crystal; space group; method; result
CuAu3ZnGa; P21/m; r2SCAN meta-GGA; resistivity–mean free path product along the worst axis 14.0 ×10⁻¹⁶ Ω m²
KCaAl2F9; C2221; r2SCAN meta-GGA; "average Bader volume of K 19.0 Å^3; average Bader volume of Ca 11.9 Å^3; average Bader volume of Al 3.0 Å^3; average Bader volume of F 14.2 Å^3"
Ba4Nb3O10; I4/mmm, no. 139; r2SCAN meta-GGA; "Ba 5p electron count per atom (filled states) 5.9; occupied Ba 5p band centre relative to EF -14.19 eV; Nb 4d electron count per atom (filled states) 2.9; occupied Nb 4d band centre relative to EF -5.19 eV; O 2p electron count per atom (filled states) 5.0; occupied O 2p band centre relative to EF -5.63 eV"
NaSn2MoF8; P-1, no. 2; r2SCAN+U; "first-neighbor distance r(Mo–F) 2.05 Å; first-neighbor distance r(Sn–F) 2.08 Å; first-neighbor distance r(Na–F) 2.18 Å"